Relaxed structures from a DFT study of As on Ge's site next to Bi on Ge's site in Ge (Fd-3m)

They can include metastable forms and reference structures, such as a clean host or a free molecule. Learned potentials proposed many of the starting structures, and made any amorphous part.

A periodic cell (AsBiGe254), relaxed in r2SCAN:
256
Lattice="-11.352 11.352 11.352 11.352 -11.352 11.352 11.352 11.352 -11.352" pbc="T T T"
Ge 8.511 14.158 -8.498
Ge 7.096 7.088 -7.089
Ge 9.935 9.93 -7.092
Ge 7.098 12.743 -7.065
Ge 8.515 5.671 -5.671
Ge 14.188 5.682 -5.681
Ge 5.677 8.496 -5.658
Ge 11.354 8.512 -5.674
Ge 8.529 11.344 -5.655
Ge 5.671 14.186 -5.672
Ge 7.094 4.254 -4.253
Ge 12.774 4.259 -4.252
Ge 9.934 7.094 -4.255
Ge 7.092 15.606 -4.256
Ge 4.258 7.084 -4.246
Ge 7.096 9.927 -4.25
Ge 4.255 12.769 -4.25
Ge 2.838 2.836 -2.838
Ge 8.513 2.836 -2.836
Ge 5.675 5.669 -2.831
Ge 11.351 5.673 -2.835
Ge 2.841 8.512 -2.835
Ge 8.515 8.509 -2.833
Ge 5.677 11.35 -2.835
Ge 2.835 14.192 -2.835
Ge 8.512 14.188 -2.838
Ge 5.674 17.026 -2.838
Ge 15.56 4.335 -1.496
Ge 7.094 1.418 -1.419
Ge 4.255 4.255 -1.416
Ge 9.932 4.254 -1.416
Ge 1.424 7.098 -1.418
Ge 7.094 7.091 -1.416
Ge 12.774 7.09 -1.421
Ge 4.258 9.933 -1.417
Ge 9.933 9.933 -1.419
Ge 1.419 12.773 -1.417
Ge 7.095 12.77 -1.418
Ge 4.255 15.609 -1.418
Ge 1.418 18.448 -1.419
As 17.746 3.557 -0.718
Ge 2.837 0.002 0.001
Ge 19.863 -0.016 0.032
Ge 5.676 2.84 -0.002
Ge 11.348 2.834 0.004
Ge 2.838 5.676 0.002
Ge 8.513 5.674 0.002
Ge 14.174 5.674 0.032
Ge 0.034 8.549 -0.003
Ge 5.676 8.513 0.001
Ge 11.354 8.514 -0.002
Ge 2.851 11.365 0
Ge 8.514 11.351 0.001
Ge -0.001 14.19 0.001
Ge 5.678 14.192 0
Ge 2.836 17.028 0.001
Bi 15.827 1.637 1.201
Ge 1.418 -1.419 1.418
Ge 7.093 -1.419 1.418
Ge 18.45 -1.449 1.447
Ge -1.409 1.42 1.418
Ge 4.255 1.426 1.412
Ge 9.926 1.417 1.421
Ge 1.418 4.259 1.421
Ge 7.094 4.257 1.421
Ge 12.741 4.26 1.447
Ge -1.365 7.15 1.426
Ge 4.257 7.095 1.42
Ge 9.925 7.103 1.416
Ge 7.091 9.936 1.419
Ge 1.44 9.954 1.422
Ge -1.42 12.771 1.42
Ge 4.264 12.778 1.42
Ge 1.421 15.606 1.419
Ge 7.092 15.607 1.421
Ge -1.411 18.439 1.416
Ge 2.836 -2.838 2.837
Ge 0.001 -0.002 2.841
Ge 5.675 0.013 2.825
Ge 11.337 -0.006 2.844
Ge 2.837 2.838 2.836
Ge 8.511 2.84 2.841
Ge 0.004 5.682 2.839
Ge 5.675 5.676 2.839
Ge 11.331 5.692 2.846
Ge -2.832 8.519 2.839
Ge 2.839 8.514 2.839
Ge 8.508 8.516 2.834
Ge 0 11.353 2.839
Ge 5.675 11.354 2.839
Ge -2.838 14.189 2.839
Ge 2.839 14.19 2.839
Ge 0.002 17.023 2.834
Ge -2.823 19.845 2.846
Ge 17.051 -0.076 2.914
Ge 14.113 2.862 2.914
Ge 16.996 5.674 2.854
Ge 4.253 -1.398 4.236
Ge 7.093 -4.254 4.252
Ge 15.592 -1.453 4.292
Ge 9.924 -1.424 4.262
Ge 1.418 1.42 4.257
Ge 7.093 1.421 4.257
Ge 12.736 1.402 4.292
Ge -1.424 4.259 4.254
Ge 4.257 4.254 4.255
Ge 9.925 4.259 4.263
Ge 15.581 4.261 4.287
Ge -4.256 7.09 4.254
Ge 1.423 7.093 4.262
Ge 7.095 7.096 4.258
Ge 12.767 7.097 4.26
Ge -1.422 9.937 4.262
Ge 4.257 9.933 4.257
Ge 9.93 9.929 4.253
Ge 1.418 12.772 4.257
Ge 7.096 12.769 4.257
Ge -1.419 15.609 4.258
Ge 4.255 15.611 4.257
Ge 1.414 18.445 4.253
Ge 5.678 -2.803 5.641
Ge 14.193 -5.678 5.678
Ge 11.349 -2.84 5.679
Ge 2.836 0.001 5.676
Ge 8.511 0.003 5.678
Ge 14.184 -0.006 5.691
Ge -0.001 2.84 5.673
Ge 5.674 2.838 5.677
Ge 11.333 2.84 5.694
Ge -2.842 5.673 5.677
Ge 2.841 5.671 5.674
Ge 8.508 5.677 5.681
Ge 14.182 5.692 5.697
Ge -5.674 8.514 5.673
Ge -0.002 8.512 5.674
Ge 5.678 8.517 5.676
Ge 11.35 8.517 5.678
Ge 2.835 11.35 5.674
Ge -2.844 11.356 5.674
Ge 8.52 11.351 5.671
Ge -5.676 14.189 5.677
Ge 0.002 14.192 5.676
Ge 5.682 14.197 5.673
Ge 4.25 -4.202 7.04
Ge 7.099 -7.09 7.094
Ge 9.931 -4.258 7.096
Ge 1.414 -1.415 7.098
Ge 7.093 -1.414 7.092
Ge 12.765 -1.424 7.104
Ge -1.411 1.423 7.103
Ge 4.256 1.419 7.095
Ge 9.921 1.421 7.106
Ge 1.418 4.257 7.095
Ge 7.091 4.256 7.099
Ge 12.764 4.259 7.102
Ge -7.092 7.103 7.103
Ge -1.421 7.094 7.094
Ge 4.26 7.087 7.087
Ge 9.931 7.096 7.097
Ge -4.257 9.933 7.095
Ge 1.416 9.93 7.093
Ge 7.096 9.937 7.1
Ge -7.095 12.77 7.095
Ge -1.427 12.775 7.087
Ge 4.258 12.772 7.085
Ge 5.66 -5.611 8.449
Ge 11.358 -5.675 8.513
Ge 2.836 -2.833 8.508
Ge 8.514 -2.831 8.513
Ge 0.002 0.004 8.519
Ge 5.674 0 8.514
Ge 11.35 0.003 8.517
Ge 2.836 2.837 8.514
Ge 8.507 2.837 8.521
Ge -0.005 5.671 8.513
Ge 5.674 5.676 8.516
Ge 11.347 5.677 8.519
Ge -8.511 8.516 8.519
Ge -2.844 8.509 8.513
Ge 2.83 8.493 8.499
Ge 8.51 8.513 8.517
Ge -0.021 11.344 8.499
Ge 5.644 11.336 8.517
Ge -5.677 11.351 8.514
Ge 2.822 14.158 8.517
Ge 9.934 -7.09 9.928
Ge 7.1 -4.255 9.928
Ge 4.255 -1.419 9.932
Ge 9.936 -1.414 9.934
Ge 1.421 1.419 9.937
Ge 7.092 1.417 9.936
Ge -1.423 4.254 9.934
Ge 4.255 4.256 9.933
Ge 9.929 4.256 9.936
Ge -4.261 7.091 9.934
Ge 1.412 7.088 9.932
Ge 7.092 7.094 9.936
Ge -7.095 9.936 9.937
Ge -1.427 9.927 9.932
Ge 4.229 9.903 9.93
Ge 9.928 9.937 9.931
Ge 1.389 12.743 9.93
Ge 7.172 12.722 9.856
Ge -9.934 12.769 9.932
Ge 11.355 -8.507 11.346
Ge 5.682 -2.834 11.346
Ge 2.761 11.276 11.328
Ge 8.578 -5.611 11.368
Ge 2.839 0 11.353
Ge 8.514 0 11.354
Ge -0.001 2.837 11.352
Ge 5.678 2.839 11.35
Ge -2.845 5.669 11.353
Ge 2.835 5.673 11.351
Ge 8.512 5.676 11.354
Ge -5.678 8.513 11.352
Ge -0.019 8.496 11.35
Ge 5.671 8.51 11.356
Ge 11.351 8.517 11.35
Ge -2.841 11.35 11.351
Ge 7.172 -7.017 12.82
Ge 4.258 -4.247 12.77
Ge 1.418 -1.419 12.77
Ge 7.096 -1.419 12.773
Ge -1.42 1.418 12.771
Ge 4.264 1.418 12.764
Ge 1.419 4.255 12.77
Ge 7.095 4.256 12.773
Ge -7.096 7.095 12.771
Ge -1.431 7.084 12.77
Ge 4.255 7.088 12.773
Ge 1.384 9.899 12.788
Ge 2.835 -2.836 14.192
Ge 0 -0.001 14.189
Ge 5.675 0 14.188
Ge -2.838 2.836 14.19
Ge 2.851 2.838 14.177
Ge -5.678 5.676 14.19
Ge -0.002 5.673 14.187
Ge 5.677 5.673 14.193
Ge -2.841 8.512 14.187
Ge 2.832 8.499 14.196
Ge 4.257 -1.419 15.609
Ge 1.44 1.416 15.588
Ge 7.091 1.419 15.607
Ge -1.416 4.256 15.604
Ge 4.258 4.255 15.609
Ge 1.414 7.087 15.614
Ge 2.839 -0.001 17.028
Ge 0.034 2.841 16.993
Ge -2.838 5.677 17.022
Ge 1.423 -1.423 18.45
Ge -1.365 1.412 18.392
Ge 1.424 4.256 18.444
Ge -2.774 2.822 19.801
Ge 0.004 -0.001 19.86
